{"compound": "Ni(CH2CHCH2)Cp adsorbed on Ni-terminated δ-Ni2Si(100) (axes b < a < c) precovered with 4.8 I per nm²", "system": "1.05 nm² cell", "method": "optB88-vdW//rev-vdW-DF2", "remark": "the same calculation in rev-vdW-DF2 missed its lab check on clean surfaces", "E_f relative to CpNi(allyl)(g) [eV]": -1.05}
{"compound": "Al(N(CH3)2)(iPr-amd) adsorbed on Al-terminated NiAl(100)", "system": "iPr-amd: N,N'-diisopropylacetamidinate", "method": "r²SCAN+rVV10//rev-vdW-DF2", "remark": "the same calculation in rev-vdW-DF2 missed its lab check", "E_f (vs. Al(s), CH4(g), NH3(g), H2(g)) [eV]": 5.79}
{"compound": "SiH2Cl adsorbed on Si-terminated IrSi(011) (axes b < a < c) precovered with 19.1 Ir per nm²", "system": "1.57 nm² cell", "method": "optB88-vdW//rev-vdW-DF2", "remark": "the same calculation in rev-vdW-DF2 missed its lab check on clean surfaces; an adsorbed state may be short-lived", "ΔE_form with SiH4, HCl and H2 gases as the energy reference [eV]": -2.67, "coverage-induced change in adsorption energy from the clean surface (positive if weaker) [eV]": -0.35}
{"compound": "In_Hf defect near the interface between amorphous HfO2 and the amorphous In3GaZn2O8 beneath it", "system": "0.0 Å into the amorphous In3GaZn2O8 from interface 1, at a site bonded to 6 O, Fermi level at the VBM of amorphous In3GaZn2O8, against tetragonal In and hcp Hf", "method": "HISS", "remark": "one site in one model; a hybrid's energy for a metal is a doubtful reference; not checked against measurements", "defect formation energy in charge state +1 [eV]": 5.82, "defect formation energy in charge state 0 [eV]": 7.94, "defect formation energy in charge state -1 [eV]": 9.07}
{"compound": "interstitial H near the Si(001)/HfSiO4 interface", "system": "3.7 Å into the Si from interface 1, the upper (001) face of Si against HfSiO4, bonded to 2 Si at charge +1, bonded to 1 Si at charge -1, Fermi level at the VBM of Si, against H2 molecules", "method": "HISS", "remark": "one site in one model; not checked against measurements", "defect formation energy in charge state 0 [eV]": 1.57}
{"compound": "N_Si near the SiO2/Si(001) interface", "system": "8.9 Å into the Si from interface 1, at a site bonded to 4 Si, Fermi level at the VBM of Si, against N2 molecules and Si", "method": "r2SCAN meta-GGA", "remark": "one site in one model; not checked against measurements", "defect formation energy in charge state +1 [eV]": 1.22, "defect formation energy in charge state 0 [eV]": 1.35, "defect formation energy in charge state -1 [eV]": 2.04}
{"compound": "CCHCCCHCHCC on Rh(100)", "method": "RPBE//rev-vdW-DF2", "remark": "the same calculation in rev-vdW-DF2 missed its lab check", "E_f (vs. CH4(g), H2(g)) [eV]": 10.86}
{"compound": "Pt(CH3)3Cp adsorbed on Si-terminated PtSi(011) (axes b < a < c) precovered with 5.7 I per nm²", "system": "1.58 nm² cell", "method": "rev-vdW-DF2", "remark": "this method missed its lab check on clean surfaces", "formation energy (against Pt(CH3)3Cp(g)) [eV]": -0.43}
{"compound": "hydrogen interstitial (H_i) in the vicinity of the Al2O3–4H-SiC(0001) interface", "system": "5.1 Å into the 4H-SiC from interface 2, the C face, (000-1), of 4H-SiC against Al2O3, bonded to 1 C + 1 Si at charge +1, bonded to 3 Si at charge -1, Fermi level at the VBM of 4H-SiC, against H2 molecules", "method": "r2SCAN meta-GGA", "remark": "one site in one model; not checked against measurements", "defect formation energy in charge state +1 [eV]": 1.02, "defect formation energy in charge state 0 [eV]": 2.78, "defect formation energy in charge state -1 [eV]": 3.72}
{"compound": "interstitial Cl in amorphous In-Ga-Zn oxide (In:Ga:Zn = 2:3:1)", "system": "at a site where it rests at charge -1 as a chloride ion, with Cl bonded to Zn at 2.40 Å, In at 2.50 Å, Fermi level at the conduction band minimum, against ½Cl2", "method": "DD-PBE0", "remark": "a learned potential made the glass; not checked against measurements; one site in one model; includes a lasting rearrangement of the glass", "formation energy in charge state -1 [eV]": -2.43}
{"compound": "cyclo-C(CH3)CH2CH2CH2CH2/HfN(100) (Hf/N termination)", "method": "rev-vdW-DF2", "remark": "this method missed its lab check", "E_f (vs. CH4(g), H2(g)) [eV]": 3.63}
{"compound": "SiH2Cl on Si-terminated Mo3Si(110) with a preadsorbed CO density of 3.0 × 10¹⁴ cm⁻²", "system": "1.35 nm² cell", "method": "RPBE//rev-vdW-DF2", "remark": "the same calculation in rev-vdW-DF2 missed its lab check on clean surfaces", "ΔE_form with SiH4, HCl and H2 gases as the energy reference [eV]": -1.26, "coverage-induced change in adsorption energy from the clean surface (positive if weaker) [eV]": 0.09}
{"compound": "PH adsorbed on Al/Cu-terminated η2-CuAl(001) (axes b < c < a)", "method": "rev-vdW-DF2", "remark": "this method missed its lab check", "E_f (vs. PH3(g), H2(g)) [eV]": -1.08}
{"compound": "RhCl2 adsorbed on Al/Rh-terminated RhAl(110) precovered with 4.9 I per nm²", "system": "1.01 nm² cell", "method": "optB88-vdW//rev-vdW-DF2", "remark": "the same calculation in rev-vdW-DF2 missed its lab check on clean surfaces", "formation energy relative to Rh(s), HCl(g) and H2(g) [eV]": -0.87, "coverage-induced change in adsorption energy from the clean surface (positive if weaker) [eV]": 0.90}
{"compound": "cyclo[C(CHCH2)CHCHCHCH] on the Ni/Si-terminated NiSi (010) facet (axis convention b < a < c)", "method": "rev-vdW-DF2", "remark": "this method missed its lab check", "E_f (vs. CH4(g), H2(g)) [eV]": 5.58}
{"compound": "Ti(CH3CH(CH2)O) on the Si/Ti-terminated Ti5Si3(0001) surface", "method": "r²SCAN+rVV10//rev-vdW-DF2", "remark": "the same calculation in rev-vdW-DF2 missed its lab check; run without spin, with rev-vdW-DF2's change with spin added", "E_f (vs. Ti(s), CH4(g), H2O(g), H2(g)) [eV]": -0.26}
{"compound": "silicon monovacancy near the interface of Si2N2O with the (001) face of silicon", "system": "5.2 Å into the Si from interface 1, at a site bonded to 4 Si, Fermi level at the VBM of Si, against Si", "method": "HSE06 hybrid DFT", "remark": "one site in one model; not checked against measurements", "defect formation energy in charge state +2 [eV]": 3.61, "defect formation energy in charge state 0 [eV]": 3.23}
{"compound": "Ga vacancy near the interface between Al2SiO5 and GaN(0001)", "system": "1.5 Å into the GaN from interface 2, the N face, (000-1), of GaN against Al2SiO5, at a site bonded to 4 N, Fermi level at the VBM of GaN, against α-Ga", "method": "HISS", "remark": "one site in one model; the defect moves or rebonds away from this site; a hybrid's energy for a metal is a doubtful reference; not checked against measurements", "defect formation energy in charge state +2 [eV]": 2.71, "defect formation energy in charge state +1 [eV]": 5.02}
{"compound": "CH3CHI adsorbate on Ir(111) predosed with 1.9 hfac per square nanometre", "system": "1.61 nm² cell, hfac: hexafluoroacetylacetonate", "method": "rev-vdW-DF2", "remark": "this method missed its lab check on clean surfaces", "ΔE_form with CH4, HI and H2 gases as the energy reference [eV]": 0.61}
{"compound": "O vacancy near the amorphous La2O3/amorphous SiO2 interface", "system": "0.8 Å into the amorphous La2O3 from interface 2, at a site bonded to 3 La + 1 Si, Fermi level at the VBM of amorphous La2O3, against O2 molecules", "method": "HSE06 hybrid DFT", "remark": "one site in one model; the defect moves or rebonds away from this site; not converged with the cell's size; not checked against measurements", "defect formation energy in charge state +1 [eV]": 3.44}
{"compound": "CH3C(CH3)OH on Pt(111)", "method": "optB88-vdW//rev-vdW-DF2", "remark": "the same calculation in rev-vdW-DF2 missed its lab check", "ΔE_form with CH4, H2O and H2 gases as the energy reference [eV]": 1.52}
{"compound": "H interstitial in an amorphous In-Sb mixed oxide (In:Sb = 5:1 by moles of metal)", "system": "mean over 5 sites with 3 In around the hydroxyl's O, Fermi level at the conduction band minimum, against ½H2", "method": "HSE06 hybrid DFT", "remark": "a learned potential made the glass; not checked against measurements", "formation energy in charge state +1 [eV]": -1.22}
{"compound": "carbon interstitial (C_i) in the vicinity of the SiO2–4H-SiC(1-100) interface", "system": "1.0 Å into the amorphous SiO2 from interface 2, bonded to 1 C + 3 Si at charge +2, bonded to 1 C + 2 Si at charge -2, Fermi level at the VBM of 4H-SiC, against graphite", "method": "HSE06 hybrid DFT", "remark": "one site in one model; includes a wider rearrangement of the stack; the defect moves or rebonds away from this site; not converged with the cell's size; not checked against measurements", "defect formation energy in charge state 0 [eV]": 1.16}
{"compound": "adsorbed CN on Mo(321) with preadsorbed C at 9.0 atoms/nm²", "system": "1.11 nm² cell", "method": "r²SCAN+rVV10//rev-vdW-DF2", "remark": "the same calculation in rev-vdW-DF2 missed its lab check on clean surfaces; the surface itself rearranges; the search may have missed a lower arrangement of the layer; may include a further rebuilding of the surface", "ΔE_form with CH4, NH3 and H2 gases as the energy reference [eV]": 1.06, "coverage-induced change in adsorption energy from the clean surface (positive if weaker) [eV]": 0.60}
{"compound": "Ga on Al's site near the interface of Al2O3 on GaN(0001)", "system": "2.8 Å into the amorphous Al2O3 from interface 1, the Ga face, (0001), of GaN against Al2O3, at a site bonded to 6 O, Fermi level at the VBM of GaN, against α-Ga and fcc Al", "method": "r2SCAN meta-GGA", "remark": "one site in one model; not checked against measurements", "defect formation energy in charge state 0 [eV]": 3.16}
{"compound": "O interstitial in an amorphous In-Zn mixed oxide (In:Zn = 5:1 by moles of metal)", "system": "at a site where it rests at charge 0 as a peroxide ion, with O bonded to Zn at 2.02 Å, Zn at 2.04 Å, In at 2.26 Å, and O bonded to In at 2.14 Å, In at 2.15 Å, Fermi level at the conduction band minimum, against ½O2", "method": "HSE06 hybrid DFT", "remark": "a learned potential made the glass; not checked against measurements, and a related check on crystals missed; one site in one model; includes a lasting rearrangement of the glass", "formation energy in charge state 0 [eV]": 1.03, "formation energy in charge state -2 [eV]": -0.01}
{"compound": "F on O's site in amorphous InGaZnO4 of low density (5.24 g/cm³)", "system": "at an O site originally bonded to Zn at 1.99 Å, Zn at 2.00 Å, In at 2.05 Å, In at 2.16 Å, Fermi level at the conduction band minimum, against ½F2 and ½O2", "method": "DD-PBE0", "remark": "a learned potential made the glass; not checked against measurements; one site in one model; includes a lasting rearrangement of the glass", "formation energy in charge state +1 [eV]": -0.46}
{"compound": "Cu(cyclo[CCHCHCHCH])(P(CH3)3) adsorbed on Al/Cu-terminated θ-CuAl2(101)", "method": "r²SCAN+rVV10//rev-vdW-DF2", "remark": "the same calculation in rev-vdW-DF2 missed its lab check", "E_f (vs. Cu(s), CH4(g), PH3(g), H2(g)) [eV]": 6.79}
{"compound": "SiH3/C54-TiSi2(111) (Si termination, I precoverage 6.6 nm⁻²)", "system": "1.36 nm² cell", "method": "r²SCAN+rVV10//rev-vdW-DF2", "remark": "the same calculation in rev-vdW-DF2 missed its lab check on clean surfaces; the surface itself rearranges", "E_f (vs. SiH4(g), H2(g)) [eV]": 0.11, "coverage-induced change in adsorption energy from the clean surface (positive if weaker) [eV]": 0.54}
{"compound": "interstitial O near the interface of amorphous ZrO2 on amorphous Al2O3", "system": "5.3 Å into the amorphous ZrO2 from interface 1, bonded to 1 O + 2 Zr at charge +2, bonded to 3 Zr at charge -2, Fermi level at the VBM of amorphous ZrO2, against O2 molecules", "method": "HSE06 hybrid DFT", "remark": "one site in one model; not checked against measurements", "defect formation energy in charge state +1 [eV]": -0.91, "defect formation energy in charge state 0 [eV]": 0.66}
{"compound": "carbon atom adsorbed on Co/Si-terminated CoSi (100) at a CO precoverage of 3.4 per nm²", "system": "1.17 nm² cell", "method": "r²SCAN+rVV10//rev-vdW-DF2", "remark": "the same calculation in rev-vdW-DF2 missed its lab check on clean surfaces; the surface itself rearranges; the slab's lower magnetic state isn't used", "E_f (vs. CH4(g), H2(g)) [eV]": 2.73, "coverage-induced change in adsorption energy from the clean surface (positive if weaker) [eV]": -0.05}
{"compound": "SiH2CH3 on Si-terminated CoSi2(111) with a preadsorbed CH2CHCH2 density of 6.3 × 10¹⁴ cm⁻²", "system": "1.12 nm² cell", "method": "rev-vdW-DF2", "remark": "this method missed its lab check on clean surfaces; the surface itself rearranges; the layer rearranges into a higher form than its reference, and a lower one may exist; the search may have missed a lower arrangement of the layer", "ΔE_form with CH4, SiH4 and H2 gases as the energy reference [eV]": 0.73, "coverage-induced change in adsorption energy from the clean surface (positive if weaker) [eV]": 1.36}